| Crystal | Symmetry | Method | Result |
|---|---|---|---|
| monoclinic Ca8CuGa2 | No. 12 | r²SCAN | nearest neighbours (Ca–Ga) 3.04 Å; nearest neighbours (Ca–Cu) 3.14 Å |
| cubic Tl4CdU3O12 | No. 229 | HSE06 | computed band gap 3.0 eV |
| triclinic ordered Ge0.0625Si0.9375 | No. 2 | r²SCAN | electrons per atom (filled shells, Ge 4s) 1.3; band centre from the valence band top (filled shells, Ge 4s) -9.22 eV; electrons per atom (filled shells, Ge 4p) 2.8; band centre from the valence band top (filled shells, Ge 4p) -3.49 eV; electrons per atom (filled shells, Si 3p) 2.8; band centre from the valence band top (filled shells, Si 3p) -3.69 eV |
| hexagonal V5P3 | No. 193 | r²SCAN | field gradient Vzz (P) 3.63 ×10²¹ V/m²; field gradient's asymmetry (P) 0.34 |